Computed values

Calculations on Ta$_5$Ge (No. 10) with r²SCAN yield a mass per unit volume of 15.40 g/cm^3, an energy above the convex hull of competing phases of 73 meV atom⁻¹, a cohesive energy of 7.43 eV per atom and a total density of states (TDOS) at E$_F$ of 0.74 per eV per atom.

With r2SCAN+rVV10, we obtain for CoGeMo2Se6 (Pm) a mass per unit volume of 6.60 g/cm^3, an energy above the convex hull of competing phases of 65 meV atom⁻¹, a cohesive energy of 4.25 eV per atom and a total density of states (TDOS) at E$_F$ of 0.10 per eV per atom.